Simulation summary

We ran r2SCAN+rVV10 on Ga2SeS [P-3m1, trigonal] and found that its 4s orbital population per Ga atom (occupied states) is 1.1, its centroid of the occupied Ga 4s PDOS (E_VBM = 0) is -6.89 eV, its 4p orbital population per Ga atom (occupied states) is 1.8, its 4p orbital population per Se atom (occupied states) is 4.4, its centroid of the occupied Se 4p PDOS (E_VBM = 0) is -3.12 eV and its 3p orbital population per S atom (occupied states) is 4.5.
We ran r2SCAN+rVV10 on Cs3BiF [P21/c] and found that its 2p orbital population per F atom (occupied states) is 5.8 and its centroid of the occupied F 2p PDOS (E_VBM = 0) is -5.19 eV.
We ran r2SCAN on La2Ag2O2SeS [P4mm, tetragonal] and found that its 2p orbital population per O atom (occupied states) is 4.7, its centroid of the occupied O 2p PDOS (E_VBM = 0) is -2.88 eV, its 4p orbital population per Se atom (occupied states) is 4.8, its centroid of the occupied Se 4p PDOS (E_VBM = 0) is -2.24 eV, its 3p orbital population per S atom (occupied states) is 4.9 and its centroid of the occupied S 3p PDOS (E_VBM = 0) is -2.54 eV.
We ran r2SCAN+rVV10 on HfTi2Se6 [P-31m, trigonal] and found that its 5d orbital population per Hf atom (occupied states) is 2.7, its 3d orbital population per Ti atom (occupied states) is 2.6, its EF-referenced center of mass of the occupied Ti 3d partial DOS is -3.06 eV, its 4p orbital population per Se atom (occupied states) is 4.5 and its EF-referenced center of mass of the occupied Se 4p partial DOS is -3.01 eV.
When Ni2Rh9Pt [P4/mmm] is calculated with r2SCAN, the 3d orbital population per Ni atom (occupied states) is 8.7, the EF-referenced center of mass of the occupied Ni 3d partial DOS is -2.27 eV, the 4d orbital population per Rh atom (occupied states) is 8.2, the EF-referenced center of mass of the occupied Rh 4d partial DOS is -3.02 eV, the 5d orbital population per Pt atom (occupied states) is 8.8 and the EF-referenced center of mass of the occupied Pt 5d partial DOS is -4.07 eV.
We ran r2SCAN on YSc3C2S2 [P3m1, trigonal] and found that its 4d orbital population per Y atom (occupied states) is 1.9, its 3d orbital population per Sc atom (occupied states) is 1.7, its 2p orbital population per C atom (occupied states) is 3.5, its centroid of the occupied C 2p PDOS (E_VBM = 0) is -1.45 eV, its 3p orbital population per S atom (occupied states) is 4.8 and its centroid of the occupied S 3p PDOS (E_VBM = 0) is -3.65 eV.
When LaCe2O4I [P4/mmm, tetragonal] is calculated with r2SCAN+U, the 4f orbital population per Ce atom (occupied states) is 1.2, the centroid of the occupied Ce 4f PDOS (E_VBM = 0) is -0.57 eV, the 2p orbital population per O atom (occupied states) is 4.7, the centroid of the occupied O 2p PDOS (E_VBM = 0) is -3.94 eV, the 5p orbital population per I atom (occupied states) is 5.4 and the centroid of the occupied I 5p PDOS (E_VBM = 0) is -4.53 eV.
We ran r2SCAN+U on Ag2Mn2Fe(PO4)3 [C2, monoclinic] and found that its 3p orbital population per P atom (occupied states) is 1.0, its centroid of the occupied P 3p PDOS (E_VBM = 0) is -6.67 eV, its 2p orbital population per O atom (occupied states) is 5.1 and its centroid of the occupied O 2p PDOS (E_VBM = 0) is -4.51 eV.